Computed values

Nb4GaB [P4/mcc, tetragonal] by r2SCAN → EFG V_zz (Nb) 4.30 ×10²¹ V/m², Nb quadrupolar asymmetry parameter η_Q 0.63, magnitude of e²qQ/h at the Nb site 33.2 MHz, highest zero-field quadrupole resonance frequency of the Nb nuclei 5.36 MHz, EFG V_zz (Ga) 5.80 ×10²¹ V/m², Ga quadrupolar asymmetry parameter η_Q 0.00